First-principles data

La4Zr3O12 (P1)
functional: DFT (r2SCAN)
electrons per atom (filled shells, La 5d): 1.1
band centre from the valence band top (filled shells, La 5d): -2.15 eV
electrons per atom (filled shells, La 4f): 0.2
band centre from the valence band top (filled shells, La 4f): -1.12 eV
electrons per atom (filled shells, Zr 4d): 1.7
band centre from the valence band top (filled shells, Zr 4d): -2.56 eV

monoclinic RaAgAmS<sub>3</sub> (C2/m)
functional: r²SCAN+rVV10
site moments (Am): 5.90 μB

tetragonal TaMoPt<sub>2</sub> (P4/mmm)
functional: DFT (r2SCAN)
interband ε2 (3 eV): 18
interband ε2 (5 eV): 13

orthorhombic CeNpS<sub>3</sub> (Pnma)
functional: DFT (r2SCAN)
mean electron mass: 0.86 electron masses